Simulation summary

* Na3Li3Sb2 (space group P-4m2), (101) surface: r²SCAN+rVV10 specific surface energy 0.5 J/m2
* La2PtSb2(100) surface (space group No. 122): r²SCAN+rVV10 specific surface energy 0.9 J/m2
* MgCu3(0001) surface (space group No. 166): r2SCAN meta-GGA specific surface energy 1.4 J/m2
* Mg11Zn4InS16(103) surface (space group No. 139): r2SCAN meta-GGA specific surface energy 0.5 J/m2